LiTlSe in P4/nmm
functional: r²SCAN+rVV10
ΔE_f: -0.89 eV per atom

Na₂GeTeO₆ in P3̄1c
functional: r²SCAN
ΔE_f: -1.69 eV per atom

Ba₃BN₂I₃ in Pmm2
functional: r²SCAN
calculated energy gap: 2.32 eV

LaAl in Cmcm
functional: r²SCAN+rVV10
crystal density: 5.25 g/cm^3
E_compound − E_competing phases: -21 meV per atom
cohesive energy of the solid: 4.45 eV per atom
DOS at E_F: 0.35 per eV per atom
expt.: density = 5.145 g/cm³ (X-ray density)

Hf₂V₃Os in P6₃/mmc
functional: r²SCAN
crystal density: 11.98 g/cm^3
E_compound − E_competing phases: 15 meV per atom
cohesive energy of the solid: 6.18 eV per atom
DOS at E_F: 0.60 per eV per atom

Cr₂SeCl₂ in P6₃/mmc
functional: r²SCAN+rVV10
remark: the magnetic order is undecided
site magnetic moment (max.): 3.58 μ_B
magnetization: 0.90 T
spin polarization ratio at the Fermi energy (absolute value): 100 %
E(lowest non-FM order) − E(FM): 2 meV per magnetic atom

PdHgPb in F4̄3m
functional: r²SCAN
α_sol (flat surface): 26 %
negative of the ratio of the real to the imaginary part of the permittivity at 633 nm: 1.30
reflectance R at λ = 633 nm: 78 %
T_vis (daylight, 10 nm thick film): 29 %

YIrP in I41md
functional: linear response in PBEsol
electron-phonon coupling strength: 0.83